Computed values

Crystal  Symmetry  System  Functional  ΔEf [eV]
monoclinic strontium sulfide (SrS₂)  #15  neutral strontium-site vacancy, 24-atom cell, Sr-rich growth conditions  PET-OMat-S+D3(BJ) (machine-learned potential)  6.52